First-principles data

Crystal & Symmetry & Case & observed & Method & Remark & Result \\
\hline
LiCu$_2$Si & Fm$\bar{3}$m & - & - & PET-OMAD-S (machine-learned potential) & without LO-TO splitting & highest phonon wavenumber at q = 0 (without LO–TO splitting) 440 1/cm \\
inverse perovskite Lu$_3$InN & - & - & - & r²SCAN & - & density of states N(E) averaged over approximately E$_F$ ± 0.2 eV 0.379 states/eV per atom; intraband plasma frequency ω$_p$ (isotropic average) 3.380 eV; direction-averaged ρλ 21.13 10⁻¹⁶ Ω m² \\
6H-ZnS & P63mc & at 4.5 GPa & ZnS (6H, P63mc) at ambient pressure: band gap = 3.84 eV & HSE & - & calculated smallest valence-to-conduction band gap at the same k-point 3.572 eV \\
GaAl$_6$N$_4$As$_3$ & R3m & - & - & GGA-PBEsol & - & formation energy per atom -0.52 eV per atom \\
Sr$_2$H$_4$SeS$_3$ & Cm & uniaxially strained by -3% along [001] & - & PET-OMat-S+D3(BJ) (machine-learned potential) & - & average volume per atom 21.6 Å³ per atom \\
Sn2Si2CGe3 & Amm2 & at 2 GPa & - & GGA-PBEsol & - & density of states N(E) averaged over approximately E$_F$ ± 0.2 eV 0.170 states/eV per atom \\
V$_5$Pb & Cmmm & - & - & optB86b-vdW & - & density of states N(E) averaged over approximately E$_F$ ± 0.2 eV 0.935 states/eV per atom \\
BaCa$_8$P$_6$ & R$\bar{3}$ & - & - & GGA-PBEsol & - & maximum zone-centre vibrational frequency of the computational cell 283.3 1/cm; harmonic mean of the directional hole effective masses 0.630 m_0 \\
In$_4$N$_3$Sb & Pm & - & - & AM05 & doubtful: it includes the strain energy of another functional's geometry & formation energy per atom 0.27 eV per atom \\
Li$_2$Sr$_2$PAs & P$\bar{6}$m2 & - & - & GGA-PBEsol & - & bulk modulus 45 GPa \\
CsRbCaFI$_3$ & Imm2 & - & - & HSE & - & calculated VBM–CBM gap 4.53 eV \\
TaRe$_3$ & P4/nmm & - & - & SevenNet-0 (machine-learned potential) & - & lowest zone-centre optic mode frequency (negative when imaginary) 38.10 1/cm \\
TaTi$_5$C$_3$ & P31m & - & - & GGA-PBEsol & without LO-TO splitting & highest phonon wavenumber at q = 0 (without LO–TO splitting) 677 1/cm \\
Mn$_2$RuC$_6$P$_6$ & P$\bar{3}$1m & - & - & PBEsol+SOC & not the ground state & magnetic moment 0.67 μB per atom \\
CaSr$_2$Sb$_2$ & P$\bar{3}$m1 & - & - & vdW-DF3-opt1 & without LO-TO splitting & highest phonon wavenumber at q = 0 (without LO–TO splitting) 146 1/cm \\
Ba$_2$TiFeO$_6$ & Fm$\bar{3}$m & - & - & GGA-PBEsol & doubtful & lowest zone-centre optic mode frequency (negative when imaginary) 140.6 1/cm \\